Calculated properties

## amorphous SiO2 with 4.1 F per nm², etch step (*O)2SiF2 + CF3(g) → (*O)SiF2• + *OCF3 (CF3• breaking the Si-O back bond, from the O side; once the site has reacted with 1 HF), at a site where one Si atom starts bonded to F at 1.56, F at 1.57, O at 1.60, O at 1.60 Å, 1.45 nm² cell
rev-vdW-DF2//r²SCAN+rVV10 results
remark: not checked against measurements; a structure isn't fully relaxed; one patch of a glass that a learned potential made; one site of one small amorphous model; the surface is metastable, as it has a lower form
energy of adsorption before the reaction step (negative if bound): -0.23 eV
reaction energy relative to the separated reactants: 0.95 eV